1. silver selenide in Pn-3m, #224: DFT-LDA theoretical density 5.824 g/cc, average nearest-neighbour interatomic distance 2.390 Å, lattice parameter a 5.519 Å, mean bond length between the Se site and its 4 nearest neighbours 2.390 Å [expt.: Ag2Se (orthorhombic, P212121): density 8.2 g/cm³]